Simulation summary

DFT-PBEsol gives LaInSe3 in Pnma, #62 (cell parameters taken from LaLuSe3) a computed bandgap energy of 1.0 eV.
HISS predicts that In3GaAsSb3 in R3m, #160 has a volume per atom of 31 Å3/atom.